Calculated properties

formula, space group, case, theory, remark, result
calcite-type VBO3, -, -, PBEsol+U, -, highest polar longitudinal frequency 1336 cm-1
K2SiO2(NH2)2, P2_1/c, -, r2SCAN, -, vibrational free energy (50 K) 160 meV/atom; vibrational free energy (100 K) 159 meV/atom; vibrational free energy (200 K) 150 meV/atom; vibrational free energy (298 K) 135 meV/atom; vibrational free energy (600 K) 63 meV/atom; vibrational free energy (1000 K) -77 meV/atom
Pd3V2S8, P-3m1, at 300 K, r²SCAN+rVV10, -, frequency below which heat is carried in 100 nm grains (50%) 37 cm-1; frequency below which heat is carried in 100 nm grains (90%) 157 cm-1
stannite Cu2HgSnSe4, -, -, r²SCAN + SOC, "The undoped crystal's own electrons and holes change the coefficient by 10 μV/K or more up to 10¹⁹ per cm³ at 300 K, up to 10²⁰ at 600 K and up to 10²⁰ at 900 K, and the second set's often at heavier doping and lower temperature too. Those values, of which some even have their sign reversed, hang on the gap, and on giving electrons and holes the same relaxation time. r2SCAN can close a real gap", undoped conductivity over relaxation time (300 K) 0.85 ×10¹⁸ per Ω m s; undoped conductivity over relaxation time (600 K) 2.7 ×10¹⁸ per Ω m s; undoped conductivity over relaxation time (900 K) 5.9 ×10¹⁸ per Ω m s
Sr6Se5S, C2/m, -, r²SCAN+rVV10, -, mean on site force constant (Sr) 79 N/m; mean on site force constant (Se) 78 N/m; mean on site force constant (S) 70 N/m
Ca7H12Cl2, P-6, electrons, r²SCAN + SOC, -, Seebeck coefficient at 900 K (doping 1e+18 per cm³) -835 μV/K; Seebeck coefficient at 900 K (doping 1e+19 per cm³) -636 μV/K; Seebeck coefficient at 900 K (doping 1e+20 per cm³) -438 μV/K; Seebeck coefficient at 900 K (doping 1e+21 per cm³) -240 μV/K
ZnInAlTe3Se, P1, -, r²SCAN + SOC, -, undoped Seebeck coefficient (900 K) -107 μV/K
GaSi3C3N, Pm, at 300 K, r2SCAN, -, lattice thermal conductivity (a) 140 W/(m K); lattice thermal conductivity (b) 190 W/(m K); lattice thermal conductivity (c) 140 W/(m K)